- Ti4Cd3Hg (space group I4/mmm): r²SCAN (remark: without LO-TO splitting) highest-frequency Γ mode without LO–TO splitting 220 cm^-1
- SnGe (space group P6_3mc, no. 186), +0.5% axial strain in the [0001] direction: r²SCAN unit cell dimension a 4.314 Å, c-axis lattice parameter 7.154 Å, crystal density 5.512 g cm⁻³, mean NN distance 2.650 Å, minimum first-shell distance around Ge 2.650 Å, maximum distance from Ge to its first-shell neighbors 2.671 Å
- Ti2Se3 (space group R-3c, no. 167), biaxially strained by +0.5% in the (0001) plane: GFN1-xTB (tight binding) mean atomic volume 20 Å^3/atom
- PdNiGe (space group P4/nmm, no. 129): SevenNet-0 (machine-learned potential) mean atomic volume 14 Å^3/atom
- Nb2MoCN2 (space group Amm2, no. 38): TM N(E) within ~0.4 eV of E_F 0.208 states/eV per atom
- TiBiTe2 (space group P-6m2, no. 187): HSE06 theoretical band-gap energy 0.0 eV
- RbLiGeF6 (space group P312), +2.4% shear strain between [0001] and [1-100]: PBEsol lowest Γ-point phonon frequency excluding acoustic modes (imaginary reported as negative) 59.96 cm^-1, mean clamped-ion dielectric constant 1.938, polarization-averaged long-wavelength refractive index 1.392
- NbCu3 (space group I4/mmm, no. 139): optB88-vdW N(E) within ~0.2 eV of E_F 0.379 states/eV per atom, Fermi-surface average of v_F 4.011 10⁵ m/s